First-principles data

With r2SCAN ΔSCF on r2SCAN+rVV10 geometries, we obtain for a surface Si atom (bonded to 3 Si, and to N of the adsorbate; 1.8 Å below the adsorbate-free surface's top heavy atom; one of 2 alike) beside reacted Sn(NMe2)4 (split into C4H12Cl2N2Sn (with Cl2 from the slab, with no bond to the surface) and 2 × C2H6N (on Si)) on Si(100)-(2×1), with one Cl on each dimer atom (coverage 0.85 per nm²) (remark: its lab check passed, but had no case like this; other products may be lower) a core-level Si 2p3/2 binding energy (from the vacuum level of the adsorbate-free surface, calibrated to one measured line) of 105.45 eV, a core-level Si 2p3/2 binding-energy shift (relative to the substrate's own line) of 0.52 eV, an initial-state part of the Si 2p3/2 shift (relative to the substrate's own line) of 0.25 eV and a final-state (screening) part of the Si 2p3/2 shift (relative to the substrate's own line) of 0.27 eV.
With r2SCAN ΔSCF on r2SCAN+rVV10 geometries, we obtain for a Si atom (in C3H7Cl2Si; bonded to C and 2 Cl, and to O of the surface) of the adsorbed product of the step O-H* + Si(nPr)Cl3 → O-Si(nPr)Cl2* + HCl on a-SiO₂ (4.1 OH/nm²) (surface concentration Γ = 0.69 nm⁻²) (remark: its lab check passed, but had no case like this; one small patch, and a learned potential made the glass; the surface is metastable, as it has a lower form; the product may have lower forms) a core-level Si 2p3/2 binding energy (from the vacuum level of the adsorbate-free surface, calibrated to one measured line) of 108.47 eV, a core-level Si 2p3/2 binding-energy shift (relative to the substrate's own line) of -0.39 eV, an initial-state part of the Si 2p3/2 shift (relative to the substrate's own line) of -0.07 eV and a final-state (screening) part of the Si 2p3/2 shift (relative to the substrate's own line) of -0.32 eV.
Calculations on a surface Si atom (bonded to 4 Ni and Si, and to N of the adsorbate; level with the adsorbate-free surface's top heavy atom) beside intact adsorbed N2H4 on bare NiSi (010) substrate (Pnma axes, b < a, c) (surface concentration Γ = 0.89 nm⁻²) with RPBE ΔSCF on r2SCAN+rVV10 geometries (remark: its lab check passed, but had no case like this; the thin slab distorts; the surface is metastable, as it has a lower form; at best metastable, as a reacted form is lower) yield a core-level Si 2p3/2 binding energy (from the Fermi level, calibrated to one measured line) of 99.87 eV and a core-level Si 2p3/2 binding-energy shift (relative to the substrate's own line) of 0.19 eV.